Calculated properties

r²SCAN run on tetragonal LaAg4Zn4In4 in No. 140 finished: magnetic moment per atom = 0.0 μB per atom
r²SCAN run on Mg3NbN3F in Pm-3m finished: magnetic moment per atom = 0.0 μB per atom
r2SCAN+rVV10 run on Sr7LaSi16 in Cmmm finished: magnetic moment per atom = 0.0 μB per atom
r²SCAN run on monoclinic Li2Ni3SiO6 in No. 12 finished: magnetic moment per atom = 0.0 μB per atom
r2SCAN+U run on orthorhombic FeAlF5 in No. 63 finished: magnetic moment per atom = 0.0 μB per atom
r2SCAN+U run on monoclinic NaYVWO6 in No. 4 finished: magnetic moment per atom = 0.0 μB per atom
r2SCAN+rVV10 run on trigonal K2Pd3PtSe6 in No. 164 finished: magnetic moment per atom = 0.0 μB per atom
r2SCAN+rVV10 run on Na3NbO4 in C2/c finished: magnetic moment per atom = 0.0 μB per atom
r2SCANh run on orthorhombic BaTi2O3F4 in No. 42 finished: magnetic moment per atom = 0.0 μB per atom
LDA run on cubic LaZn12Al in No. 226 finished: magnetic moment per atom = 0.0 μB per atom
r²SCAN run on cubic Ba7Zn6Hf4O21 in No. 216 finished: magnetic moment per atom = 0.0 μB per atom
r²SCAN run on orthorhombic Ba2SrOs3Ir3B6 in No. 22 finished: magnetic moment per atom = 0.0 μB per atom
HSE06 run on monoclinic Bi2MgB4O10 in No. 14 finished: magnetic moment per atom = 0.0 μB per atom
r2SCAN+U+rVV10 run on K2Co2O5 in Cmce finished: magnetic moment per atom = 0.0 μB per atom
rev-vdW-DF2 run on trigonal Bi2PTe3IBr2 in No. 157 finished: magnetic moment per atom = 0.0 μB per atom
r2SCAN+rVV10 run on Cu2SiTe3 in Cmc21 finished: magnetic moment per atom = 0.0 μB per atom
r²SCAN run on Pd6Ga2O9 in F222 finished: magnetic moment per atom = 0.0 μB per atom
r²SCAN run on Ta3GaC in Cmcm finished: magnetic moment per atom = 0.0 μB per atom
rev-vdW-DF2 run on rhombohedral SrZnOTe in No. 160 finished: magnetic moment per atom = 0.0 μB per atom
r²SCAN run on Hf2CS MAX phase finished: magnetic moment per atom = 0.0 μB per atom
r²SCAN run on orthorhombic Cs2KCuSiTe4 in No. 19 finished: magnetic moment per atom = 0.0 μB per atom
r²SCAN run on rhombohedral Zn3FeTi4O12 in No. 146 (remark: the magnetic order is undecided) finished: magnetic moment per atom = 0.2 μB per atom
r²SCAN run on Nd4PdGa6Al6 in Im-3m (remark: 4f moments left out) finished: magnetic moment per atom = 0.0 μB per atom
r2SCAN+rVV10 run on orthorhombic CuGe3N4 in No. 41 finished: magnetic moment per atom = 0.0 μB per atom
r2SCAN+D4 run on Hg2O in P3121 finished: magnetic moment per atom = 0.0 μB per atom
r²SCAN run on tetragonal Na4Fe3NiAs4 in No. 111 finished: magnetic moment per atom = 0.0 μB per atom
PBEsol run on tetragonal CsPt2SnGe in No. 107 finished: magnetic moment per atom = 0.0 μB per atom
r2SCANh run on triclinic LiNbWO6 in No. 1 finished: magnetic moment per atom = 0.0 μB per atom
r2SCAN+U run on monoclinic Na3MgFe2(PO4)3 in No. 15 finished: magnetic moment per atom = 0.0 μB per atom
r²SCAN run on PtAu3 in R-3m finished: magnetic moment per atom = 0.0 μB per atom
r²SCAN run on rhombohedral ZnThF6 in No. 166 finished: magnetic moment per atom = 0.0 μB per atom
r²SCAN run on baddeleyite-type NbON in P21/c finished: magnetic moment per atom = 0.0 μB per atom